DFT results

formula; symmetry; system; functional; remark; result
Pt; Fm3̄m, #225; Y on Pt's site at the top of the slip by 1/6[11-2] on (111); RPBE on r²SCAN geometries; not checked against measurements; segregation energy at the site closest to the fault plane (negative = bound) -0.243 eV
I in place of one Sc atom 2.6 Å below the Sc-terminated ScSi(010) surface; -; axes c < a < b; rev-vdW-DF2; "this method missed its lab check on pure metals; reference state: run without spin, though it may be magnetic; reference state: metastable, as a structure with a displaced host atom lies lower"; energy of the impurity at this site relative to the same kind of site 4.8 Å deep (negative means more stable here) -0.02 eV
Nb; Im-3m; interstitial F at the coherent twin boundary on (112), after sliding sideways from the ideal structure; RPBE on r²SCAN geometries; "not checked against measurements; may be too low, as whole planes slid; may not be converged with the cell's size"; segregation energy at the lowest-energy site in the fault (negative = bound) 0.121 eV
Ti; P6₃/mmc, #194; Ti vacancy at the top of the slip by 1/3[-12-10] on (10-10); PBEsol on r²SCAN geometries; "not checked against measurements; the defect leaves one of the sites that were tried; this method finds another magnetic state"; segregation energy at the site closest to the fault plane (negative = bound) -0.564 eV
Al-terminated NiAl(100) slab with As substituted at one Al site 2.9 Å below the surface; -; -; rev-vdW-DF2; "this method missed its lab check on pure metals; reference state: run without spin, though it may be magnetic"; energy of the impurity at this site relative to the same kind of site 5.7 Å deep (negative means more stable here) -0.02 eV
ZrN; Fm3̄m, #225; Cr on Zr's site at the coherent twin boundary through the cations on (111); PBEsol on r²SCAN geometries; not checked against measurements; "segregation energy at the site closest to the fault plane (negative = bound) 0.369 eV; E_seg at the most stable site near the fault, negative for binding -0.021 eV"
Hf; P6₃/mmc, #194; Os on Hf's site at the I2 stacking fault on (0001); PBEsol on r²SCAN geometries; "not checked against measurements; a lower structure may be missing"; "segregation energy at the site closest to the fault plane (negative = bound) 0.037 eV; E_seg at the most stable site near the fault, negative for binding -0.192 eV"
Ni₂Si(100) (δ phase, Ni termination) with Nb on one top-plane Ni site; -; c > a > b cell setting; BEEF-vdW on rescaled rev-vdW-DF2 geometries; the same calculation in rev-vdW-DF2 missed its lab check on pure metals; energy of the impurity at this site relative to the same kind of site 4.4 Å deep (negative means more stable here) 0.28 eV
BP; F-43m; Y on B's site at the coherent twin boundary on (111), a rotation twin, charge 0; r²SCAN (VASP); "not checked against measurements; a lower structure may be missing"; "segregation energy at the site closest to the fault plane (negative = bound) 0.068 eV; E_seg at the most stable site near the fault, negative for binding -0.318 eV; change in the fault energy per 1% of sites (of the B sites, estimated for a dilute random solution) 5.0 mJ/m²"
substitutional I at a top-layer Si site of the Si/Ti-terminated Ti₅Si₃(0001) surface; -; I shifts off the site during geometry optimization; RPBE on rescaled rev-vdW-DF2 geometries; "the same calculation in rev-vdW-DF2 missed its lab check on pure metals; reference state: run without spin, though it may be magnetic"; energy of the impurity at this site relative to the same kind of site 5.1 Å deep (negative means more stable here) -3.60 eV
substitutional Ti at a top-layer Co site of the Co/Si-terminated CoSi₂(110) surface; -; -; RPBE on rescaled rev-vdW-DF2 geometries; "the same calculation in rev-vdW-DF2 missed its lab check on pure metals; reference state: metastable, as the impurity lies lower away from the site"; energy of the impurity at this site relative to the same kind of site 3.8 Å deep (negative means more stable here) -1.51 eV
Re; P6₃/mmc, #194; interstitial H at the I2 stacking fault on (0001); PBEsol on r²SCAN geometries; not checked against measurements; "segregation energy at the lowest-energy site in the fault (negative = bound) 0.120 eV; E_seg at the most stable site near the fault, negative for binding 0.065 eV"
Sb in place of one Ti atom 4.2 Å below the Si-terminated C49-TiSi2(021) surface; -; axes a < c < b; r²SCAN+rVV10 on rescaled rev-vdW-DF2 geometries; "the same calculation in rev-vdW-DF2 missed its lab check on pure metals; the real surface would probably be partly covered by its own adatoms; reference state: metastable, as a structure with a displaced host atom lies over 1 eV lower"; energy of the impurity at this site relative to the same kind of site 4.5 Å deep (negative means more stable here) 0.31 eV